Simulation summary

Compound  System  Method  Remark  Result
amorphous SiO₂ with 4.1 OH/nm²  reaction AcOH → OAc* + H* (by O-H scission, opening one of the surface's Si-O bonds; AcOH = acetic acid), A = 1.45 nm² per cell  r²SCAN+rVV10  one patch of a glass that a learned potential made; the slab has a lower form  q_Bader of the reacting Si atom at the transition state 3.33 e; q_Bader of the reacting H atom at the transition state 0.68 e
amorphous Si₃N₄ with 4.3×10¹⁴ cm⁻² NH₂ and 4.3×10¹⁴ cm⁻² NH  reaction [C5H9O2]* + MoCl5 → Cl* + [C5H9O2]MoCl4 at a full inhibitor layer of pivalic acid (bound by tBuCOOH + NH2* → C5H9O2* + NH3; 3.4 per nm²), less one molecule per cell,, A = 1.16 nm² per cell  r²SCAN+rVV10  one patch of a glass that a learned potential made; the slab has a lower form  q_Bader of the reacting Si atom at the transition state 3.10 e; q_Bader of the reacting O atom at the transition state -1.30 e; q_Bader of the reacting Mo atom at the transition state 2.01 e; q_Bader of the reacting Cl atom at the transition state -0.60 e